Cl on S's site with added H near the interface of amorphous HfO2 on monolayer MoS2 (1.3 Å into the monolayer MoS2 from interface 1) was studied in HSE06+D3(BJ) (remark: one site in one model; this method missed its lab check), where its A_iso(95Mo) of the atom with the highest spin population, q = +1 equals 74.0 MHz.